Formula, Space group, Theory, Remark, Density of states within about 0.2 eV of the Fermi level [states/eV per atom]
tetragonal Ca3PdAg2, No. 123, MS2, doubtful, 0.500